Si_{C} in rock-salt TaC (space group Fm-3m) was studied in r²SCAN (remark: not checked against measurements), where its defect relaxation volume equals 11.0 Å^3, its strain derivative of the formation energy under tensile biaxial strain in the (001) plane equals -378 meV/% and its slope of defect formation energy vs. axial tensile strain, uniaxial stress in the [100] direction equals -160 meV/%. The reaction O-[C3H9Si]* + MoO2Cl2 → O-MoOCl2(O[C3H9Si])* at a full inhibitor layer of (dimethylamino)trimethylsilane (bound by SiMe3(NMe2) + H* → SiC3H9* + C2H7N; 2.5 per nm²), less one molecule per cell, on (101)-oriented α-cristobalite SiO2 with single ≡Si–OH groups at a surface concentration of 4.9 nm⁻² (1.63 nm² cell, gas at 10 Pa) was studied in transition-state theory on r2SCAN+rVV10 (remark: not checked against measurements; the product can fall back, so it assumes a further step that takes 1 s; with estimated vibrations), where its log10 of the site-normalized net reaction rate in s⁻¹ at 250 °C, with competing channels neglected equals -14.1, its log10 of the site-normalized net reaction rate in s⁻¹ at 400 °C, with competing channels neglected equals -11.2 and its log10 of the site-normalized net reaction rate in s⁻¹ at 550 °C, with competing channels neglected equals -11.0. an O vacancy near the nitrided SiO2/4H-SiC interface (polar faces) (4.3 Å into the amorphous SiO2 from interface 2, the C face, (000-1), of 4H-SiC against nitrided SiO2, at a site bonded to 2 Si) was studied in HISS (remark: one site in one model; not converged with the cell's size; the same calculation in HSE06 missed its lab check), where its Et − Ev (+2/0), 4H-SiC equals 0.45 eV. The band of the antisymmetric deformation of CH3 bonded to N (the lower in wavenumber of 2 such; 2 modes per cell) at the reacting site after the step SiMe3(NMe2) → SiMe3* + NMe2* on bare monoclinic HfO2(-111) (1.3 nm² cell) was studied in r2SCAN+rVV10 (remark: not checked against measurements; the product may have lower forms), where its surface-normal component of the infrared intensity per cell equals 3.9 km/mol. w-ZnO:Mg with Mg at 66.7% of cation sites ((0001) film at -1% biaxial strain, one quasi-random Mg32Zn16O48 cell, uniform polarization reversal through the layered hexagonal structure) was studied in r2SCAN+rVV10 (remark: this method missed its lab check; real films switch at far lower fields), where its ideal coercive field from the steepest point of the switching energy profile, forward equals 26.0 MV/cm and its intrinsic Ec from the steepest slope of the path (backward) equals 26.0 MV/cm. Within r2SCAN+rVV10//rev-vdW-DF2, the reaction Al(CH3)3F* → Al(CH3)3* + F* on Al-terminated γ-TiAl(110) (remark: this method puts whole depositions too far uphill; the slab's lower magnetic state isn't used) is found to have a ΔrE for separately adsorbed species of 0.03 eV. Within B3LYP-D4/C-PCM with no outer waters, aqueous [Cu(NO3)(H2O)5]⁺ (octahedral, doublet, ligand bound by 1 O; ligand, in any protonation state: nitrate) is found to have a Cu–O(ligand) bond length of 2.038 Å, a shortest copper–water bond length of 2.000 Å and a maximum Cu–O(water) bond length of 2.323 Å. Within r2SCAN+rVV10//rev-vdW-DF2, the reaction Si(CH3)2* → SiCH3* + CH3* on Ru(0001) (remark: not checked against measurements) is found to have a ΔrE for separately adsorbed species of -0.61 eV. Within r2SCAN + T-matrix and Boltzmann transport, Pt on Si's site in zinc-blende GeSi (space group F-43m) (ordered model, neutral, 1e20 defects/cm³) (remark: this method missed its lab check; rough, as its electronic state depends on the k-points; the real, disordered material conducts heat much less well; rough, as an atom is too loosely held to be harmonic) is found to have a mean phonon-defect scattering rate at 0.5 THz (force-constant perturbation only) of 2300 ns⁻¹, a mean phonon-defect scattering rate at 1 THz (force-constant perturbation only) of 51 ns⁻¹, a mean phonon-defect scattering rate at 1.5 THz (force-constant perturbation only) of 36 ns⁻¹, a mean phonon-defect scattering rate at 2 THz (force-constant perturbation only) of 33 ns⁻¹, a mean phonon-defect scattering rate at 3 THz (force-constant perturbation only) of 73 ns⁻¹ and a mean phonon-defect scattering rate at 4 THz (force-constant perturbation only) of 80 ns⁻¹. Within r2SCAN+rVV10, hydroxylated monoclinic ZrO2 (-111) surface with 4.5 bridging OH/nm², after uptake of 6.0 HCl/nm² (1.33 nm² cell) (remark: a rebuilt layer, which a real surface needn't reach) is found to have a vacuum potential energy step change from the unmodified surface, relative to the deep-slab potential of 1.67 eV. An O atom (bonded to 3 In and 1 Zn; 2.82 Å from the defect) at an O vacancy holding one H (charge +1; as H on metal; the missing O was bonded to 2 In and 2 Zn; nearest metals Zn at 1.9 Å, In at 2.0 Å, In at 2.2 Å, Zn at 2.4 Å and Zn at 3.0 Å) in a-InGaZnO (In:Ga:Zn = 5:1:6) was studied in LAK on r2SCAN geometries (remark: such values missed their lab check; a learned potential made the glass), where its ¹⁷O QCC (C_Q) equals -2.14 MHz. The reaction Al-O + H2O → Al-OH + H-O of one molecule with one Al-O bond in a-Al3O3N (at one 1.85 Å bond picked for a low transition state, with the attacked Al bonded to 4 O and 1 N, and the leaving O to 3 Al at angles of 132° and 139° to the bond) was studied in transition-state theory on r2SCAN+rVV10 (remark: not checked against measurements; a learned potential made the glass; other bonds change too; may be several orders of magnitude too high; the search is unsure in glasses with a metal; rough, as the saddle's unstable mode wasn't resolved; a higher saddle may lie on the way; no tunnelling or back reaction), where its log₁₀ k_eff (effective rate per bond in s⁻¹, equilibrium with 1 bar gas, 25 °C) equals 3.8. Within ωB97M-V/SMD//B3LYP-D4, the aqueous cleavage of the Si-Si bond of Si(SiH3)F2-SiH3 (a cluster model of silicon) by HF (1 further explicit water, etchant at 1 mol/L, direct path with no adduct) (remark: this method missed its lab check) is found to have a ΔEel(separated reactants → reactant complex) of -22.0 kJ/mol, an electronic energy of the transition state relative to the separated reactants (Si-F forms, Si-Si breaks and 2 H transfers) of 66.1 kJ/mol and an Eel(product complex) − Eel(separated reactants) of -145.6 kJ/mol. ZrO2 + 12.5 at.% Sc + 12.5 at.% Ta (cation basis), orthorhombic Pbca, antipolar (stress-free, one quasi-random Zr24Sc4Ta4O64 cell) was studied in r2SCAN+rVV10 (remark: not checked against measurements), where its energy referenced to the polar Pca21 structure equals -14.5 meV per formula unit. The reaction [C5H7O2]* + Mo(C6H6)2 → [C5H7O2]Mo(C6H6)* + C6H6 at a full inhibitor layer of acetylacetone (enol) (bound by Hacac → C5H7O2* + ½ H2; 2.7 per nm²) on clean W(110) (1.48 nm² cell) was studied in optB88-vdW//r2SCAN+rVV10 (remark: not checked against measurements; a structure isn't fully relaxed; from a constrained structure, not a true saddle), where its apparent barrier (transition state vs. separated reactants) equals 1.39 eV. Within HSE06 on r2SCAN geometries, an O atom (bonded to 1 In and 2 Ga; 3.89 Å from the defect) at interstitial H (charge +1; as a hydroxyl; nearest metals Ga at 2.4 Å, Zn at 2.4 Å, Zn at 2.5 Å, Zn at 2.8 Å and Ga at 2.9 Å) in amorphous InGaZnO4 (remark: such values missed their lab check; a learned potential made the glass) is found to have a ¹⁷O QCC (C_Q) of -4.09 MHz. Within r²SCAN, Ga on Al's site at the I1 stacking fault on (0001) in AlN (space group P63mc) (charge 0) (remark: not checked against measurements) is found to have a segregation energy at the site closest to the fault plane (negative = bound) of -0.024 eV, an E_seg at the most stable site near the fault, negative for binding of -0.057 eV and a change in fault energy per 1% of sites, estimated for a dilute random solid solution of -1.1 mJ/m². Within r²SCAN, sulfur at the asymmetric Σ9 (111)/(-1-15)[1-10] tilt boundary in face-centered cubic copper (one solute atom per 1.00 nm²) (remark: only its sign was checked against measurements) is found to have a Rice-Wang change in work of separation per solute atom, solute left in its as-cleaved position (negative if embrittling) of -1.50 eV and a solute-induced change in work of separation, without solute migration to a more stable surface site of -0.24 J/m2. Within r²SCAN, N on O's site next to a vacancy of O in hexagonal La2O3 (space group P-3m1) (charge -1, on the O site with 6 La at 2.73 Å and the O site with 4 La at 2.37 to 2.45 Å) (remark: leaves out electrons in basins with no nucleus) is found to have an average partial charge from Bader analysis of 2 oxygen atoms 3.6 Å away from the defect center of -1.37 e, a Bader effective charge of an individual La atom at a distance of 3.7 Å from the defect center of 2.01 e, an average partial charge from Bader analysis of 2 oxygen atoms 3.8 Å away from the defect center of -1.38 e, an average partial charge from Bader analysis of 2 lanthanum atoms 4.0 Å away from the defect center of 1.92 e and a Bader effective charge of an individual O atom at a distance of 4.5 Å from the defect center of -1.37 e. HfCl4 adsorbed on a full inhibitor layer of (dimethylamino)trimethylsilane (bound by SiMe3(NMe2) + H* → SiC3H9* + C2H7N; 2.7 per nm²), less one molecule per cell, on a-Al2O3 (7.2 OH/nm²) (1.11 nm² cell, gas at 10 Pa) was studied in transition-state theory on optB88-vdW//r2SCAN+rVV10 (remark: not checked against measurements; one patch of a glass that a learned potential made; the slab has a lower form; with estimated vibrations), where its log10 θeq of the intact molecule at 250 °C, neglecting reactions equals 0.0. F_i in a-In-Ga-Zn-O (In:Ga:Zn = 2:1:3) (at a site where it rests at charge -1 as a fluoride ion, with F bonded to Zn at 1.95 Å, Zn at 1.96 Å, In at 2.60 Å, Fermi level at the conduction band minimum, against ½F2) was studied in r²SCAN (remark: a learned potential made the glass; not checked against measurements; one site in one model), where its energy required to form the defect in charge state -1 equals -2.82 eV. Within ωB97X-D3(BJ), gaseous CdS (name: cadmium monosulfide) is found to have a cadmium–sulfur distance of 2.229 Å. An O atom (bonded to 2 Al at 1.79 to 1.92 Å and 1 Zr at 2.22 Å; 1.0 Å into the amorphous Al2O3 from the interface) in a stack of orthorhombic-phase (100) Hf0.5Zr0.5O2 on top of a-Al2O3 was studied in r2SCAN ΔSCF on HSE06 geometries (remark: atoms' shifts narrowly missed their lab check; one small model of the interface; the alloy is an ordered stand-in; includes this model's interface dipole), where its ΔBE(O 1s) vs. the o-Hf0.5Zr0.5O2 interior mean equals 0.11 eV. Within r2SCAN-D4/SMD//B3LYP-D4, the aqueous cleavage of the Si-N bond of Si(NHSiH3)2(OH)-NHSiH3 (a cluster model of silicon nitride) by OH⁻ (3 further explicit waters, etchant at 1 mol/L, associative path) (remark: this method missed its lab check; the change with temperature is unreliable; ωB97M-V's Si-N barriers are far below those from measured etch rates) is found to have a log10(k_Eyring/s⁻¹) per bond at 80 °C with 1 mol/L etchant of 4.2.